DFT results

r2SCAN on r2SCAN+rVV10 geometries run on pristine monoclinic ZrO2(-111), C atom (in C9H24HfN3; bonded to 3 H and N; one of 3 alike) of the adsorbed product of the step Hf(NEtMe)4 → Hf(NEtMe)3* + NEtMe*, coverage 0.75 per nm² (remark: the product may have lower forms) finished: Bader effective charge of carbon in the ground state = 0.38 e, Bader charge of C with the core hole (hole charge included) = -0.79 e, gain in QTAIM electron population of the adsorbate due to the core hole (exaggerates the charge transfer) = 0.19, difference between the highest and lowest initial-state C 1s shifts of like atoms = 0.19 eV
r2SCAN+rVV10 run on monoclinic (P21/c) Hf0.5Zr0.5O2 with Bi on 18.8% of the cation sites and compensating vacancies on 4.69% of the O sites, stress-free, one quasi-random Hf13Zr13Bi6O61 cell finished: Bi effective coordination number = 5.4, mean bond length around Bi = 2.277 Å, Hf effective coordination number = 6.4, mean bond length around Hf = 2.123 Å, Zr effective coordination number = 6.4, mean bond length around Zr = 2.135 Å